Computed values

| Compound | Case | Method | Remark | Result |
|---|---|---|---|---|
| gas-phase reaction Ge(allyl)2 → Ge(allyl) + allyl | - | PBE0-D3(BJ) | not checked against measurements | bond dissociation enthalpy at 298 K 191.8 kJ/mol; entropy of reaction at 298 K and 1 bar 175 J/(mol K) |
| intermediate in the aqueous cleavage of the Si-N bond of Si(OH)2-NH in the ring Si(OH)2NH(SiH2NH)2 (a cluster model of silicon nitride) by OH⁻ | 3 further explicit waters, etchant at 1 mol/L, associative path; at this point: adduct | ωB97M-V/SMD//B3LYP-D4 | - | WBI(Si–N_leaving) 0.71; q_IAO(central Si) 1.76 e; IAO charge on the leaving N -1.19 e |